Computed values

SrZnSi2O6 [C2/c] by an optimally tuned hybrid (PBE-based) => optimally tuned α_SR 33.6 %, spread of the WF selected for tuning 0.92 Å²
cubic perovskite BaSnO3 by an optimally tuned hybrid (PBE-based) => optimally tuned α_SR 24.9 %, spread of the WF selected for tuning 1.00 Å²